Simulation summary

Compound; System; Method; Remark; Total electron-impact ionization cross section at 50 eV [Å²]; Total electron-impact ionization cross section at 70 eV [Å²]; Total electron-impact ionization cross section at 100 eV [Å²]; Total electron-impact ionization cross section at 200 eV [Å²]; Total electron-impact ionization cross section at 500 eV [Å²]; Total electron-impact ionization cross section at 1000 eV [Å²]
gaseous SiMe(NH2)2; name: diamido(methyl)silicon; binary-encounter-Bethe (BEB) theory on G0W0 levels//ωB97X-D3(BJ); not checked against measurements; 12.2; 12.7; 12.1; 9.46; 5.47; 3.29
gaseous ZrF; name: zirconium monofluoride; binary-encounter-Bethe (BEB) theory on G0W0 levels//ωB97X-D3(BJ); "not checked against measurements; a ground state's spin is unsure"; 7.50; 7.44; 7.00; 5.45; 3.22; 1.96
gaseous Mo(NtBu)Me2; name: (tert-butylimido)dimethylmolybdenum; binary-encounter-Bethe (BEB) theory on G0W0 levels//ωB97X-D3(BJ); not checked against measurements; 26.0; 27.1; 26.1; 20.5; 11.9; 7.18
gaseous Co(CO)3; name: tricarbonylcobalt; binary-encounter-Bethe (BEB) theory on G0W0 levels//ωB97X-D3(BJ); not checked against measurements; 11.3; 12.7; 13.2; 11.8; 7.73; 4.92
gaseous CoCp(CO)(NMe3); name: carbonyl(cyclopentadienyl)(trimethylamine)cobalt; binary-encounter-Bethe (BEB) theory on G0W0 levels//ωB97X-D3(BJ); "not checked against measurements; a ground state's spin is unsure"; 29.1; 31.3; 31.1; 25.7; 15.7; 9.73
gaseous GaH(OiPr); name: hydrido(isopropoxo)gallium; binary-encounter-Bethe (BEB) theory on G0W0 levels//ωB97X-D3(BJ); not checked against measurements; 13.3; 14.2; 13.9; 11.3; 6.94; 4.32
gaseous CoCp(OH2); name: aqua(cyclopentadienyl)cobalt; binary-encounter-Bethe (BEB) theory on G0W0 levels//ωB97X-D3(BJ); not checked against measurements; 19.5; 20.8; 20.6; 17.2; 10.7; 6.67
gaseous TaCl3(NH2); name: amidotrichlorotantalum; binary-encounter-Bethe (BEB) theory on G0W0 levels//ωB97X-D3(BJ); not checked against measurements; 17.4; 18.1; 17.3; 13.5; 7.76; 4.67
gaseous RuI(CO)4; name: tetracarbonyliodoruthenium; binary-encounter-Bethe (BEB) theory on G0W0 levels//ωB97X-D3(BJ); not checked against measurements; 21.2; 22.6; 22.2; 18.1; 11.0; 6.72
gaseous MoO2(Me-amd); name: (N,N'-dimethylacetamidinato)dioxomolybdenum; binary-encounter-Bethe (BEB) theory on G0W0 levels//ωB97X-D3(BJ); not checked against measurements; 21.2; 22.9; 22.8; 18.6; 11.2; 6.85
gaseous W(CO)4(PMe3); name: tetracarbonyl(trimethylphosphine)tungsten; binary-encounter-Bethe (BEB) theory on Hartree-Fock orbitals with an ωB97M-V threshold; not checked against measurements; 26.1; 28.0; 27.7; 22.5; 13.5; 8.26
gaseous Hf(NH3); name: amminehafnium; binary-encounter-Bethe (BEB) theory on G0W0 levels//ωB97X-D3(BJ); not checked against measurements; 13.3; 12.6; 11.4; 8.25; 4.57; 2.71
gaseous Pt(MeCp)Me2(NH2); name: amidodimethyl(methylcyclopentadienyl)platinum; binary-encounter-Bethe (BEB) theory on Hartree-Fock orbitals with an ωB97M-V threshold; not checked against measurements; 26.1; 27.7; 27.1; 21.7; 12.8; 7.78
gaseous In(NMe2); name: (dimethylamido)indium; binary-encounter-Bethe (BEB) theory on G0W0 levels//ωB97X-D3(BJ); not checked against measurements; 13.2; 13.8; 13.4; 10.7; 6.41; 3.93
gaseous HfMe2; name: dimethylhafnium; binary-encounter-Bethe (BEB) theory on G0W0 levels//ωB97X-D3(BJ); "not checked against measurements; the spin-orbit correction may lower a closed shell slightly too much"; 13.2; 13.3; 12.4; 9.34; 5.30; 3.17
gaseous AlH2(AsH3); name: (arsine)dihydridoaluminium; binary-encounter-Bethe (BEB) theory on G0W0 levels//ωB97X-D3(BJ); not checked against measurements; 10.4; 10.1; 9.10; 6.48; 3.50; 2.05